Simulation summary

| compound | space group | system | functional | remark | surface energy [J/m2] |
|---|---|---|---|---|---|
| SnTiCr7Zn23N32 | Cm, #8 | (100) slab, nonmagnetic calculation | r²SCAN | may be polar | 1.34 |
| sodium tetrathiotantalate (Na3TaS4) | P-421c, #114 | (110) slab | r²SCAN | - | 0.28 |
| Pd2CsAs2 | I4/mmm, #139 | (105) slab | r²SCAN | perhaps lowered by a distortion | 0.36 |
| Ni16Mo2Ta4Ge7 | I4/mmm, #139 | (001) slab, nonmagnetic calculation | r²SCAN | - | 2.01 |
| Th3La5Ge6 | R3, #146 | (4-3-11) slab | r²SCAN | - | 1.09 |
| KCuHfSe3 | P21/m | (001) surface | r²SCAN | - | 0.19 |
| WZr15O9N16 | P1, #1 | (-311) slab | r²SCAN | may be polar | 1.46 |
| CoFeB | Ima2, #46 | (121) slab | r²SCAN | - | 2.61 |
| TaNaN2 | Pna21, #33 | (110) slab | r2SCAN+rVV10 | - | 1.90 |
| VHgAgO4 | Imma, #74 | (110) slab | r²SCAN | - | 0.22 |
| AgBa4LiNa2Te4F4 | P222, #16 | (201) slab | r2SCAN+rVV10 | - | 0.66 |
| BiCs3O | Cm, #8 | (001) slab | r2SCAN+rVV10 | - | 0.27 |